First-principles data

We ran HSE06 on a C atom (bonded to 1 N at 1.38 Å and 3 Si at 1.93 to 1.97 Å; bonded to the added N; 0.7 Å into the 4H-SiC from the interface at the C face (000-1) of 4H-SiC) at a C dangling bond (backed by three Si) with added NH2 (charge +1; spin moment 1 μB; 0.6 Å into the amorphous SiO2 from the interface at the C face (000-1) of 4H-SiC) in a stack of SiO2/4H-SiC (polar faces) (remark: one small model of the interface) and found that its C IAO charge (ground state) is -0.58 e.